Simulation summary

With r²SCAN on HSE06 geometries, we obtain for Bi on Si's site in Si2N2O in Cmc21 (charge 0, spin 1/2, about C1 symmetry, nucleus: N with 2 Si at 1.69 to 1.70 Å and 1 Bi at 2.12 Å, 3.46 Å from the atom with the most spin) a quadrupole coupling eQVzz/h of ¹⁴N of -2.58 MHz and a net spin on the atom (in its Voronoi cell) of 0.065 electrons.

With r²SCAN on HSE06 geometries, we obtain for an Y(Al)-Y(Al) pair in wurtzite aluminium nitride (charge -1, spin 1/2, about Cs symmetry, nucleus: N with 3 Al at 1.82 to 1.86 Å and 1 Y at 2.17 Å, 2.17 Å from the atom with the most spin, mean of 2 alike) a quadrupole coupling eQVzz/h of ¹⁴N of -1.29 MHz and a net spin on the atom (in its Voronoi cell) of 0.035 electrons.

Calculations on B on N's site next to Be on B's site in h-BN in P63/mmc (at the measured lattice, charge 0, spin 1/2, about Cs symmetry, nucleus: N with 3 B at 1.45 Å, 3.3 Å from the atom with the most spin) with r²SCAN on HSE06 geometries yield a quadrupole coupling eQVzz/h of ¹⁴N of 0.04 MHz and a net spin on the atom (in its Voronoi cell) of 0.014 electrons.

With r²SCAN on HSE06 geometries, we obtain for Mg on Si's site next to N on C's site in 4H-SiC in P63mc (4H polytype, charge +1, spin 1, on the hexagonal site of C and the quasi-cubic site of Si, about Cs symmetry, nucleus: N with 3 Si at 1.83 Å and 1 Mg at 2.04 Å, part of the defect, 3.48 Å from the atom with the most spin) a quadrupole coupling eQVzz/h of ¹⁴N of -2.22 MHz and a net spin on the atom (in its Voronoi cell) of 0.007 electrons.

With r²SCAN on HSE06 geometries, we obtain for the Pt(Ga) defect in wurtzite gallium(III) nitride (charge +2, spin 1/2, about Cs symmetry, nucleus: N with 4 Ga at 1.92 to 1.96 Å, 4.91 Å from the atom with the most spin, mean of 2 alike) a quadrupole coupling eQVzz/h of ¹⁴N of 0.18 MHz and a net spin on the atom (in its Voronoi cell) of 0.027 electrons.